Simulation summary

## tetragonal CaNi₂Si₂ (space group I4/mmm, no. 139)
LAK results
remark: not checked against measurements
Fermi surface area (both spin channels included): 32.2 Å⁻²
⟨vF⟩: 5.75 ×10⁵ m/s
density of states at the Fermi level: 0.549 states/(eV atom)

## cubic OsSi (space group Pm-3m, no. 221)
HSE06 results
remark: not checked against measurements
Fermi surface area (both spin channels included): 19.7 Å⁻²
⟨vF⟩: 13.8 ×10⁵ m/s
density of states at the Fermi level: 0.121 states/(eV atom)

## full-Heusler LiRhGa₂
PBEsol results
remark: not checked against measurements
Fermi surface area (both spin channels included): 38.3 Å⁻²
⟨vF⟩: 9.01 ×10⁵ m/s
density of states at the Fermi level: 0.373 states/(eV atom)

## Al6Re (space group Cmcm)
r2SCAN + spin-orbit coupling results
remark: not checked against measurements
Fermi surface area (both spin channels included): 10.5 Å⁻²
⟨vF⟩: 5.87 ×10⁵ m/s
density of states at the Fermi level: 0.202 states/(eV atom)

## C15 ZrMo2 (space group Fd-3m)
RPBE results
remark: not checked against measurements
Fermi surface area (both spin channels included): 25.3 Å⁻²
⟨vF⟩: 5.89 ×10⁵ m/s
density of states at the Fermi level: 0.548 states/(eV atom)